Calculated properties

Compound; System; Functional; Remark; a-axis optical mass m*_opt (undoped host, rigid bands, same electron concentration) [m_0]; Optical (conductivity) effective mass of electrons in the b direction (undoped host, RBA, same carrier density) [m_0]; Electron optical mass parallel to c for the rigid-band host at equal carrier concentration [m_0]
MgZnO2 (Pmc2₁) with Mo replacing 3.12% of the Mg atoms, a dopant density of 6.6×10²⁰ cm⁻³; ordered alloy, periodic array of neutral dopants, at the undoped r2SCAN lattice, site symmetry 1, no spin-orbit coupling; LAK on r²SCAN geometries; "the same calculation in HSE06 missed its lab check; another form is close in energy, and other methods may prefer it"; 0.432; 0.449; 0.442
MgZnO2 (Pmc2₁) with Si replacing 3.12% of the Zn atoms, a dopant density of 6.6×10²⁰ cm⁻³; ordered alloy, periodic array of neutral dopants, at the undoped r2SCAN lattice, no spin-orbit coupling; TASK on r²SCAN geometries; the same calculation in HSE06 missed its lab check; 0.502; 0.531; 0.513